First-principles data

Formula	Symmetry	Case	Functional	Remark	Result	experiment
AuLuSn	F4̄3m	at 2 GPa	GGA-PBEsol	-	density of states within about 0.2 eV of the Fermi energy 0.066 states/eV per atom	-
NiRu	R3̄m	+2% biaxial strain in the (0001) plane	optB88-vdW	-	density of states within about 0.2 eV of the Fermi energy 1.478 states/eV per atom; Fermi-surface average of v_F 3.488 10⁵ m/s; strain energy 15.60 meV atom⁻¹; mean biaxial stress (tension positive) 9.517 GPa	-
CdNiO₂	R3̄m	-	GGA-PBEsol	doubtful	density of states within about 0.2 eV of the Fermi energy 0.085 states/eV per atom; spin polarization P close to the Fermi level 39.42 %	-
HfSi₄Ti₂W	Pm	-	LDA	-	density of states within about 0.2 eV of the Fermi energy 0.535 states/eV per atom	-
FeLa₂S₆Ti	Fm3̄m	-	RPBE	doubtful	density of states within about 0.2 eV of the Fermi energy 0.193 states/eV per atom	-
TaZrN2	P3m1	-	r²SCAN	-	density of states within about 0.2 eV of the Fermi energy 0.682 states/eV per atom; Fermi-surface average of v_F 2.997 10⁵ m/s	-
face-centered cubic Al	-	-	PBEsol+D3	-	density of states within about 0.2 eV of the Fermi energy 0.379 states/eV per atom; Fermi-surface average of v_F 14.86 10⁵ m/s; G_Hill 38.92 GPa; Young's modulus E in the Hill approximation 101.7 GPa; stiffness matrix element C11 130.9 GPa; stiffness matrix element C12 65.54 GPa	shear modulus = 25 GPa, Young's modulus = 70 GPa (bulk), C11 = 108.2 GPa (single crystal, 293 K, isothermal), C12 = 61.3 GPa (cubic, single crystal, 298 K)
AgNi	P4/mmm	+2.4% uniaxial strain along [001], other dimensions held	LDA (VWN)	-	density of states within about 0.2 eV of the Fermi energy 1.518 states/eV per atom; Fermi-surface average of v_F 2.469 10⁵ m/s; spin polarization P close to the Fermi level -52.53 %; largest local magnetic moment (spin contribution) 0.280 μ_B	-
NW	P6₃mc	-	rSCAN	-	density of states within about 0.2 eV of the Fermi energy 0.676 states/eV per atom; Fermi-surface average of v_F 4.001 10⁵ m/s	-
Bi₃In₄P	Amm2	+0.5% uniaxial strain along [010]	GGA-PBE	-	density of states within about 0.2 eV of the Fermi energy 0.441 states/eV per atom	-
NbS₄V	P2/m	-	GGA-PBE	-	density of states within about 0.2 eV of the Fermi energy 0.596 states/eV per atom; spin polarization P close to the Fermi level 19.77 %; largest local magnetic moment (spin contribution) 0.994 μ_B	-
BaNbO₃	Pm3̄m	at 20 GPa	GGA-PBEsol	-	density of states within about 0.2 eV of the Fermi energy 0.211 states/eV per atom	-
WC-type AsTa	-	-	GGA-PBE	-	density of states within about 0.2 eV of the Fermi energy 0.141 states/eV per atom	-
IrAg	Cmmm	on the lattice of IrCu	LDA	-	density of states within about 0.2 eV of the Fermi energy 0.953 states/eV per atom; Fermi-surface average of v_F 4.546 10⁵ m/s	-
BiPb	P4/mmm	on the lattice of NaBi	PW91	-	density of states within about 0.2 eV of the Fermi energy 0.511 states/eV per atom	-
bct Sn	I4/mmm	-3.6% uniaxial strain along [100]	LDA	-	density of states within about 0.2 eV of the Fermi energy 0.536 states/eV per atom; Fermi-surface average of v_F 15.15 10⁵ m/s	-
Au₄O₄V	I4̄2m	-	LDA	-	density of states within about 0.2 eV of the Fermi energy 0.350 states/eV per atom	-
AsAuClSb	R3m	-	AM05	-	density of states within about 0.2 eV of the Fermi energy 0.664 states/eV per atom; Fermi-surface average of v_F 4.953 10⁵ m/s	-
Ti4CN3	C2/m	+2.25% biaxial strain in the (001) plane	GGA-PBEsol	-	density of states within about 0.2 eV of the Fermi energy 0.368 states/eV per atom; strain energy 17.82 meV atom⁻¹; mean biaxial stress (tension positive) 13.06 GPa	-
Na₂O₃S₃V₂	R3	on the lattice of Na2Ta2O3S3	GGA-PBE	-	density of states within about 0.2 eV of the Fermi energy 0.545 states/eV per atom; spin polarization P close to the Fermi level 52.72 %; largest local magnetic moment (spin contribution) 1.161 μ_B	-
AgAsPb	P4₂/mmc	at 6 GPa	GGA-PBEsol	-	density of states within about 0.2 eV of the Fermi energy 0.259 states/eV per atom	-
HfN₄NbTa₂	P6̄m2	-	GGA-PBE	-	density of states within about 0.2 eV of the Fermi energy 0.191 states/eV per atom	-
InNTi₂	P6₃/mmc	-0.75% uniaxial strain along [11-20]	GGA-PBEsol	-	density of states within about 0.2 eV of the Fermi energy 0.543 states/eV per atom; strain energy 0.527 meV atom⁻¹; stress along the uniaxial loading direction (positive for tension) -1.649 GPa	-
Hg₂MgN₂	P3̄m1	-	RPBE	-	density of states within about 0.2 eV of the Fermi energy 0.449 states/eV per atom	-